Computed values

Within GGA-PBE, Sc3AlGaN5 (Imm2) (remark: doubtful) is found to have a one-third of the trace of the high-frequency dielectric tensor of 9.040 and a static refractive index n(0) averaged over directions of 3.007. Within GGA-PBE, IrPd3Si4 (Pm) (at 8 GPa) is found to have an atomic volume of 14.3 Å3/atom. Within GGA-PBE, GaYN2 (P-6m2) is found to have an atomic volume of 15.0 Å3/atom. Within GGA-PBEsol, B4N3P (Cm) (+0.75% (001) biaxial strain) is found to have a unit-cell parameter a of 10.29 Å, a lattice parameter b of 2.725 Å, a c of 4.744 Å, a ρ of 3.281 g/cm³, an average nearest-neighbor distance ⟨dNN⟩ of 1.633 Å and a minimum first-shell distance around P of 1.802 Å. Hf3Si3N8 (P-6) was studied in MACE-MPA-0+D3(BJ) (machine-learned potential), where its heat of formation equals -1.31 eV per atom. Ca2AlBiO6 (Fm-3m) was studied in GGA-PBEsol, where its calculated min. direct gap equals 0.648 eV. NaLiTaNbO6 (R3) (-1% (10-10) biaxial strain) was studied in GGA-PBE, where its c equals 13.79 Å, its ρ equals 5.760 g/cm³, its average nearest-neighbor distance ⟨dNN⟩ equals 1.974 Å, its minimum first-shell distance around Ta equals 1.909 Å, its distance from Ta to its farthest first-shell neighbor equals 2.123 Å and its lattice strain perpendicular to the (10-10) planes equals 0.635 %. Within PBEsol+D3, MgCl2 (P42/mnm) (+2% biaxial strain in the (001) plane) is found to have a calculated electronic band gap of 4.58 eV. Measurements on unstrained MgCl2 (R-3m) find a band gap of 9.2 eV.